Simulation summary

Compound; Space group; Case; Theory; Remark; Result
Al2O3 on (0001) Al0.25Ga0.75N; -; "Al atom (bonded to 3 O at 1.71 to 2.20 Å and 1 N at 1.90 Å; 2.5 Å from the defect's centre; 1.0 Å into the amorphous Al2O3 from the interface at the N face (000-1) of Al0.25Ga0.75N) at an O vacancy (charge +2; 1.1 Å into the amorphous Al2O3 from the interface at the N face (000-1) of Al0.25Ga0.75N) in a stack"; PBEsol ΔSCF on HSE06 geometries; "atoms' shifts narrowly missed their lab check; one small model of the interface; the glass has partly ordered; includes a wider rearrangement of the stack; the frozen core made Al's shifts 12% off in test molecules; not converged with the cell's size"; "Al 2p core-level shift relative to the same atom in the defect-free structure 1.39 eV; Al 2p initial-state shift referenced to the same atom without the defect 1.59 eV"
alpha-Al2O3; #167; C(i) center, charge 0, atom: Al with 5 O at 1.84 to 2.08 Å and 1 C at 1.91 Å, 1.9 Å from the defect; r²SCAN ΔSCF; such values missed their lab check, which had only other elements; "ΔEB(Al 2p) relative to the perfect crystal -0.98 eV; initial-state term of ΔEB(Al 2p) (defective minus perfect crystal) -0.77 eV; final-state contribution to the Al 2p core-level shift relative to the perfect crystal -0.21 eV"
wurtzite AlN; #186; N(i) center, charge +3, atom: Al with 3 N at 1.81 Å, 2.4 Å from the defect; PBEsol ΔSCF on r²SCAN geometries; such values missed their lab check, which had only other elements; ΔEB(Al 2p) relative to the perfect crystal 2.10 eV
amorphous HfO2 film on amorphous Al2O3; -; "Al atom (bonded to 3 O at 1.81 to 1.84 Å and 1 Hf at 2.90 Å; 1.6 Å from the defect's centre; 1.2 Å into the amorphous Al2O3 from the interface) at an O vacancy (charge 0; 0.5 Å into the amorphous Al2O3 from the interface) in a stack"; r²SCAN ΔSCF on HSE06 geometries; "atoms' shifts narrowly missed their lab check; one small model of the interface; the frozen core made Al's shifts 12% off in test molecules"; Al 2p core-level shift relative to the same atom in the defect-free structure -1.28 eV